First-principles data

crystal & symmetry & case & method & remark & result \\
\hline
Sr2YScPt4Zn2 & C222 & - & HSE06 & - & longitudinal speed of sound in a polycrystal 3.610 km/s; transverse speed of sound in a polycrystal 1.727 km/s; elastic Debye temperature 205.4 K \\
CsRbZn2P2 & P-3m1 & - & HSEsol & - & theoretical smallest direct gap 1.308 eV \\
InSc3O6 & R-3 & - & r2SCAN & - & lowest optical phonon at the zone centre (negative if imaginary) 138.7 cm⁻¹; mean lattice thermal conductivity at 300 K 10.04 W/(m K); lattice thermal conductivity across the c axis at 300 K 11.26 W/(m K); mean lattice thermal conductivity at 300 K with a single isotope of each element 10.05 W/(m K) \\
MnFeIn2 & Fm-3m & - & HSE06 & - & lowest optical phonon at the zone centre (negative if imaginary) 102.2 cm⁻¹ \\
Ti2WZn & Fm-3m & - & LDA & - & energy of formation -0.11 eV/atom \\
Ti3MoAl4 & C2/m & - & r2SCAN+SOC & - & volume 15.7 Å³/atom \\
MoGaOCl4 & C2 & - & PBEsol+DMFT & - & largest lasting moment of a d shell in the paramagnet 0.899 μB; largest instantaneous moment of a d shell 1.718 μB \\
L12 TiPd3 & Pm-3m & -2% biaxial strain in the (001) plane & r2SCAN-L & - & density of states within about 0.2 eV of the Fermi level 0.577 states/eV per atom; mean Fermi velocity 2.108 10⁵ m/s; energy relative to the unstrained cell 10.54 meV/atom; mean in-plane stress, positive in tension -5.795 GPa \\
BaPt2As2 & I4/mmm & - & PBEsol & doubtful & Drude plasma energy (along c) 3.979 eV \\
LaRhGe & P4/nmm & - & r2SCAN & - & resistivity times mean free path, ρλ (along c) 41.70 10⁻¹⁶ Ω m² \\
LaHgSi & P6_3/mmc & - & PBEsol & - & density 8.489 g/cm³; mean distance to the nearest neighbour 2.795 Å; lattice constant a 4.378 Å; lattice constant c 8.665 Å; mean distance from the Hg site to its 3 nearest neighbours 2.527 Å \\
Hf2N2Se & P-3m1 & - & B3PW91 & - & theoretical band gap 1.82 eV \\
RuPt2AuAl2 & P-4m2 & - & PBEsol & - & energy of formation -0.19 eV/atom \\
inverse perovskite Sr3SnO & - & +0.8% [001] uniaxial strain & AM05 & without LO-TO splitting & top optical phonon 245 cm-1 \\
Zr2GaAl3 & R-3m & - & PET-MAD-S 1.6 (machine-learned potential) & - & shear modulus (Hill average) 94.10 GPa; Young's modulus (Hill average) 220.2 GPa; elastic constant C11 239.1 GPa; elastic constant C12 48.43 GPa; elastic constant C13 50.93 GPa; elastic constant C33 222.7 GPa \\
Rb6OTe2 & Fm-3m & - & HSE06 & - & theoretical smallest direct gap 2.087 eV; hole mass (harmonic mean over directions) 0.709 m_e \\
YHBrI & P6_3mc & at 3 gigapascals & DD-PBE0 & - & theoretical smallest direct gap 4.434 eV \\
In3Al2As2Sb3 & Imm2 & - & PET-OMAD-S+D3(BJ) (machine-learned potential) & - & volume 28.7 Å³/atom \\
BAl4As4Sb & I-4m2 & - & PET-OMAD-S+D3(BJ) (machine-learned potential) & without LO-TO splitting & top optical phonon 561 cm-1 \\
Sc2O2Se & P-3m1 & - & PBEsol & - & static permittivity 19.3 \\
GaAl2As3 & Immm & - & SG4 & - & density of states within about 0.2 eV of the Fermi level 0.461 states/eV per atom \\
Mg4SnSe2Te3 & R3m & -2% isotropic strain within the (0001) plane & PET-OMat-S (machine-learned potential) & - & volume 24.8 Å³/atom \\
Sr2PtRh3 & R-3m & - & MACE-MPA-0 (machine-learned potential) & - & lowest optical phonon at the zone centre (negative if imaginary) 95.04 cm⁻¹ \\
V4NiPd & Cmmm & +3% isotropic strain within the (001) plane & HSE06 & - & theoretical band gap 0.00 eV \\
GaAuBi2 & R3m & at 1.5 gigapascals & PET-MAD-S 1.6 (machine-learned potential) & - & lowest optical phonon at the zone centre (negative if imaginary) 27.69 cm⁻¹ \\
NaAlSbH & P63mc & on the lattice of NaAlAsH & HSE06 & - & lowest optical phonon at the zone centre (negative if imaginary) 57.95 cm⁻¹ \\
Cu2Ag3 & Immm & on the lattice of Au2Ag3 & HSE06 & - & theoretical band gap 0.00 eV \\
LaPtSn3 & I4mm & - & PBEsol & - & energy of formation -0.69 eV/atom \\
HfZr2Co3Zn3In3 & Imm2 & +0.5% isotropic strain within the (001) plane & HSEsol & doubtful: the gap is so narrow that the bands may be crossed or inverted & theoretical band gap 0.14 eV \\
In4AlAs5 & Imm2 & - & SevenNet-l3i5 (machine-learned potential) & - & shear modulus (Hill average) 23.56 GPa; Young's modulus (Hill average) 61.68 GPa; Poisson's ratio (Hill average) 0.309; Vickers hardness (empirical estimate) 3.558 GPa; longitudinal speed of sound in a polycrystal 4.112 km/s; transverse speed of sound in a polycrystal 2.163 km/s \\
Rb2ZnGeSe4 & I-42m & under biaxial strain of -3% in the (100) plane, other dimensions fixed & BEEF-vdW & - & theoretical smallest direct gap 1.964 eV \\
SnGeC2 & Cmmm & - & AM05 & - & energy of mixing from GeC and SnC in the P42/mnm structure 38.21 meV/atom \\